Calculated properties

HSE06 on r2SCAN geometries predicts that an O atom (bonded to 1 In and 2 Ga; 3.31 Å from the defect) at interstitial H (charge +1; as a hydroxyl; nearest metals Ga at 2.5 Å, Ga at 2.6 Å, In at 2.8 Å, Ga at 2.8 Å and Ga at 2.8 Å) in a-InGaO (In:Ga = 1:5) (remark: such values missed their lab check; a learned potential made the glass; includes a lasting rearrangement of the glass) has a quadrupole coupling C_Q of ¹⁷O of 5.99 MHz.
LAK on r2SCAN geometries gives an O atom (bonded to 2 In and 1 Ga at 1.90 to 2.11 Å) in amorphous In-Ga-Zn-O (In:Ga:Zn = 3:1:1) (quenched structure 8, no defects) (remark: such values missed their lab check; a learned potential made the glass) a quadrupole coupling C_Q of ¹⁷O of 4.55 MHz.
LAK on r2SCAN geometries gives an O atom (bonded to 3 In; 2.78 Å from the defect) at an O vacancy holding one H (charge +1; as H on metal; the missing O was bonded to 3 In; nearest metals In at 2.1 Å, In at 2.2 Å, In at 2.9 Å, In at 3.7 Å and In at 3.7 Å) in amorphous In-Ga-Zn oxide (In:Ga:Zn = 4:1:1) (remark: such values missed their lab check; a learned potential made the glass) a quadrupole coupling C_Q of ¹⁷O of 4.34 MHz.
HSE06 on r2SCAN geometries gives an O atom (bonded to 2 In, 1 Ga and 1 Zn; 3.38 Å from the defect) at an O vacancy holding one H (charge +1; as H on metal; the missing O was bonded to 2 In, 1 Ga and 1 Zn; nearest metals Ga at 1.8 Å, Zn at 2.1 Å, In at 2.2 Å, In at 2.5 Å and In at 3.4 Å) in amorphous In-Ga-Zn-O (In:Ga:Zn = 3:2:1) (remark: such values missed their lab check; a learned potential made the glass) a quadrupole coupling C_Q of ¹⁷O of 1.71 MHz.
r²SCAN gives an O atom (bonded to 2 In and 2 Ga; to 2 In and 1 Ga without the defect; 3.44 Å from the defect) at an O vacancy with one H 3.3 Å away (charge -1; as H on metal; the missing O was bonded to 1 In and 2 Ga; the metals nearest to the vacant site are In at 1.5 Å, Ga at 1.7 Å, Ga at 2.7 Å, Ga at 3.5 Å and In at 3.7 Å) in amorphous In-Ga oxide (In:Ga = 1:1) (remark: such values missed their lab check; a learned potential made the glass; metals trap two of the electrons, and in HSE06 such forms are almost never as stable as charge +1) a quadrupole coupling C_Q of ¹⁷O of -2.31 MHz and a field-gradient asymmetry η of 0.56.
LAK on r2SCAN geometries gives an O atom (bonded to 3 Ga at 1.83 to 2.26 Å) in amorphous In-Ga-Zn-O (In:Ga:Zn = 1:4:1) (quenched structure 8, no defects) (remark: such values missed their lab check; a learned potential made the glass) a quadrupole coupling C_Q of ¹⁷O of 6.38 MHz.
LAK on r2SCAN geometries predicts that an O atom (bonded to 2 Ga and 1 Zn; 2.62 Å from the defect) at interstitial H (charge -1; as H on metal; nearest metals Zn at 1.7 Å, Ga at 1.7 Å, Ga at 2.7 Å, Zn at 2.8 Å and Zn at 3.1 Å) in a-GaZnO (Ga:Zn = 1:2) (remark: such values missed their lab check; a learned potential made the glass; usually not the lowest form at this charge) has a quadrupole coupling C_Q of ¹⁷O of 5.42 MHz.
LAK on r2SCAN geometries gives an O atom (bonded to 2 In and 1 Ga at 1.81 to 2.18 Å) in amorphous In-Ga-Zn-O (In:Ga:Zn = 2:3:1) (quenched structure 8, no defects) (remark: such values missed their lab check; a learned potential made the glass) a quadrupole coupling C_Q of ¹⁷O of 5.11 MHz.